Task: estimate the r2SCAN meta-GGA result for LiPrO$_2$ (space group P2$_1$/c, monoclinic).
Answer: Pugh's ductility index (B/G) 1.85, longitudinal sound velocity 5.75 km s⁻¹, S-wave velocity V$_S$ 3.22 km s⁻¹, mean sound velocity v$_m$ 3.58 km s⁻¹, θ$_{Debye}$ 457 K and κ$_L$,min 1.2 W/m-K

Q: What does r²SCAN+rVV10 give for TiTeS (space group R$\bar{3}$m, rhombohedral) (remark: metallic, and in good metals electrons carry most of the heat)?
A: The Pugh's ductility index (B/G) is 1.66, the longitudinal sound velocity is 3.48 km s⁻¹, the S-wave velocity V$_S$ is 2.01 km s⁻¹, the mean sound velocity v$_m$ is 2.23 km s⁻¹, the θ$_{Debye}$ is 231 K and the κ$_L$,min is 0.51 W/m-K.

Q: What does r2SCAN meta-GGA give for RbBi(SeO$_4$)$_2$ (space group P$\bar{3}$, trigonal)?
A: The Pugh's ductility index (B/G) is 1.45, the longitudinal sound velocity is 2.58 km s⁻¹, the S-wave velocity V$_S$ is 1.55 km s⁻¹, the mean sound velocity v$_m$ is 1.71 km s⁻¹, the θ$_{Debye}$ is 195 K and the κ$_L$,min is 0.46 W/m-K.

Task: estimate the r²SCAN+rVV10 result for Y$_4$SbPTe$_2$ (space group P2/m, monoclinic) (remark: metallic, and in good metals electrons carry most of the heat).
Answer: Pugh's ductility index (B/G) 1.62, longitudinal sound velocity 4.75 km s⁻¹, S-wave velocity V$_S$ 2.76 km s⁻¹, mean sound velocity v$_m$ 3.06 km s⁻¹, θ$_{Debye}$ 302 K and κ$_L$,min 0.63 W/m-K

Q: What does r2SCAN meta-GGA give for Sr$_6$ScGa(BO$_3$)$_6$ (space group R$\bar{3}$, rhombohedral)?
A: The Pugh's ductility index (B/G) is 1.85, the longitudinal sound velocity is 6.21 km s⁻¹, the S-wave velocity V$_S$ is 3.48 km s⁻¹, the mean sound velocity v$_m$ is 3.87 km s⁻¹, the θ$_{Debye}$ is 505 K and the κ$_L$,min is 1.4 W/m-K.

Task: estimate the r²SCAN+rVV10 result for Ba$_2$TbInSe$_5$ (space group Cmc2$_1$, orthorhombic).
Answer: Pugh's ductility index (B/G) 1.76, longitudinal sound velocity 3.50 km s⁻¹, S-wave velocity V$_S$ 1.99 km s⁻¹, mean sound velocity v$_m$ 2.21 km s⁻¹, θ$_{Debye}$ 212 K and κ$_L$,min 0.43 W/m-K

Q: What does r²SCAN+rVV10 give for Mg2CdZn2Se5 (space group Imm2)?
A: The Pugh's ductility index (B/G) is 2.83, the longitudinal sound velocity is 4.30 km s⁻¹, the S-wave velocity V$_S$ is 2.11 km s⁻¹, the mean sound velocity v$_m$ is 2.37 km s⁻¹, the θ$_{Debye}$ is 241 K and the κ$_L$,min is 0.55 W/m-K.

Task: estimate the r2SCAN meta-GGA result for PtGa$_8$O$_8$ (space group Fm$\bar{3}$m, cubic).
Answer: Pugh's ductility index (B/G) 2.32, longitudinal sound velocity 6.19 km s⁻¹, S-wave velocity V$_S$ 3.24 km s⁻¹, mean sound velocity v$_m$ 3.62 km s⁻¹, θ$_{Debye}$ 468 K and κ$_L$,min 1.3 W/m-K

Q: What does r2SCAN meta-GGA give for La$_4$Pd$_{12}$Ge (space group Im$\bar{3}$m, cubic) (remark: metallic, and in good metals electrons carry most of the heat)?
A: The Pugh's ductility index (B/G) is 5.08, the longitudinal sound velocity is 3.95 km s⁻¹, the S-wave velocity V$_S$ is 1.56 km s⁻¹, the mean sound velocity v$_m$ is 1.77 km s⁻¹, the θ$_{Debye}$ is 198 K and the κ$_L$,min is 0.56 W/m-K.

Task: estimate the r2SCAN meta-GGA result for Sc$_4$Ga$_2$O (space group I4/mmm, tetragonal) (remark: metallic, and in good metals electrons carry most of the heat).
Answer: Pugh's ductility index (B/G) 1.56, longitudinal sound velocity 6.36 km s⁻¹, S-wave velocity V$_S$ 3.74 km s⁻¹, mean sound velocity v$_m$ 4.15 km s⁻¹, θ$_{Debye}$ 467 K and κ$_L$,min 1.1 W/m-K

Task: estimate the r2SCAN meta-GGA result for CsRbMgF$_4$ (space group I4mm, tetragonal).
Answer: Pugh's ductility index (B/G) 2.14, longitudinal sound velocity 3.82 km s⁻¹, S-wave velocity V$_S$ 2.05 km s⁻¹, mean sound velocity v$_m$ 2.29 km s⁻¹, θ$_{Debye}$ 263 K and κ$_L$,min 0.66 W/m-K

Task: estimate the r2SCAN meta-GGA result for Y$_6$ZnIn$_2$ (space group P$\bar{6}$2m, hexagonal) (remark: metallic, and in good metals electrons carry most of the heat).
Answer: Pugh's ductility index (B/G) 1.64, longitudinal sound velocity 4.34 km s⁻¹, S-wave velocity V$_S$ 2.52 km s⁻¹, mean sound velocity v$_m$ 2.79 km s⁻¹, θ$_{Debye}$ 272 K and κ$_L$,min 0.56 W/m-K

Task: estimate the r2SCAN meta-GGA result for Mn$_3$IrGe (space group P2$_1$3, cubic) (remark: metallic, and in good metals electrons carry most of the heat).
Answer: Pugh's ductility index (B/G) 2.09, longitudinal sound velocity 4.78 km s⁻¹, S-wave velocity V$_S$ 2.58 km s⁻¹, mean sound velocity v$_m$ 2.88 km s⁻¹, θ$_{Debye}$ 351 K and κ$_L$,min 0.93 W/m-K

Task: estimate the r2SCAN meta-GGA result for Sr3Ca2(PO4)3F (space group P1).
Answer: Pugh's ductility index (B/G) 1.87, longitudinal sound velocity 6.16 km s⁻¹, S-wave velocity V$_S$ 3.44 km s⁻¹, mean sound velocity v$_m$ 3.83 km s⁻¹, θ$_{Debye}$ 479 K and κ$_L$,min 1.3 W/m-K

Task: estimate the r²SCAN+rVV10 result for Ba3YSb3 (space group C2/c).
Answer: Pugh's ductility index (B/G) 1.70, longitudinal sound velocity 3.44 km s⁻¹, S-wave velocity V$_S$ 1.97 km s⁻¹, mean sound velocity v$_m$ 2.19 km s⁻¹, θ$_{Debye}$ 193 K and κ$_L$,min 0.36 W/m-K

Task: estimate the r2SCAN meta-GGA result for K$_3$Nd(PO$_4$)$_2$ (space group P2$_1$/m, monoclinic).
Answer: Pugh's ductility index (B/G) 2.18, longitudinal sound velocity 5.00 km s⁻¹, S-wave velocity V$_S$ 2.67 km s⁻¹, mean sound velocity v$_m$ 2.98 km s⁻¹, θ$_{Debye}$ 365 K and κ$_L$,min 0.97 W/m-K

Q: What does r2SCAN meta-GGA give for WMn$_2$P$_{12}$ (space group C2/c, monoclinic)?
A: The Pugh's ductility index (B/G) is 1.15, the longitudinal sound velocity is 8.09 km s⁻¹, the S-wave velocity V$_S$ is 5.13 km s⁻¹, the mean sound velocity v$_m$ is 5.64 km s⁻¹, the θ$_{Debye}$ is 690 K and the κ$_L$,min is 1.7 W/m-K.

Q: What does r2SCAN meta-GGA give for SrCaSn (space group Pnma, orthorhombic)?
A: The Pugh's ductility index (B/G) is 1.49, the longitudinal sound velocity is 3.96 km s⁻¹, the S-wave velocity V$_S$ is 2.36 km s⁻¹, the mean sound velocity v$_m$ is 2.61 km s⁻¹, the θ$_{Debye}$ is 238 K and the κ$_L$,min is 0.45 W/m-K.

Q: What does r2SCAN meta-GGA give for NdP$_5$O$_{14}$ (space group P2$_1$/c, monoclinic)?
A: The Pugh's ductility index (B/G) is 1.52, the longitudinal sound velocity is 5.66 km s⁻¹, the S-wave velocity V$_S$ is 3.35 km s⁻¹, the mean sound velocity v$_m$ is 3.71 km s⁻¹, the θ$_{Debye}$ is 470 K and the κ$_L$,min is 1.2 W/m-K.

Q: What does r2SCAN meta-GGA give for Cs$_3$Re$_2$SF$_{10}$ (space group I4/mmm, tetragonal)?
A: The Pugh's ductility index (B/G) is 2.98, the longitudinal sound velocity is 2.33 km s⁻¹, the S-wave velocity V$_S$ is 1.12 km s⁻¹, the mean sound velocity v$_m$ is 1.26 km s⁻¹, the θ$_{Debye}$ is 135 K and the κ$_L$,min is 0.33 W/m-K.

Q: What does r2SCAN meta-GGA give for Ca$_2$IrZn$_2$ (space group C2/m, monoclinic) (remark: metallic, and in good metals electrons carry most of the heat)?
A: The Pugh's ductility index (B/G) is 2.37, the longitudinal sound velocity is 3.61 km s⁻¹, the S-wave velocity V$_S$ is 1.88 km s⁻¹, the mean sound velocity v$_m$ is 2.10 km s⁻¹, the θ$_{Debye}$ is 222 K and the κ$_L$,min is 0.52 W/m-K.

Task: estimate the r2SCAN meta-GGA result for ScAg2Ga (space group P63/mmc) (remark: metallic, and in good metals electrons carry most of the heat).
Answer: Pugh's ductility index (B/G) 2.54, longitudinal sound velocity 4.49 km s⁻¹, S-wave velocity V$_S$ 2.28 km s⁻¹, mean sound velocity v$_m$ 2.56 km s⁻¹, θ$_{Debye}$ 288 K and κ$_L$,min 0.72 W/m-K

Q: What does r²SCAN+rVV10 give for La8PtSe4S3 (space group R-3m) (remark: metallic, and in good metals electrons carry most of the heat)?
A: The Pugh's ductility index (B/G) is 1.98, the longitudinal sound velocity is 4.41 km s⁻¹, the S-wave velocity V$_S$ is 2.42 km s⁻¹, the mean sound velocity v$_m$ is 2.70 km s⁻¹, the θ$_{Debye}$ is 268 K and the κ$_L$,min is 0.57 W/m-K.

Task: estimate the r2SCAN meta-GGA result for AgScTe$_2$O$_8$ (space group Cmmm, orthorhombic).
Answer: Pugh's ductility index (B/G) 2.72, longitudinal sound velocity 6.12 km s⁻¹, S-wave velocity V$_S$ 3.04 km s⁻¹, mean sound velocity v$_m$ 3.41 km s⁻¹, θ$_{Debye}$ 436 K and κ$_L$,min 1.3 W/m-K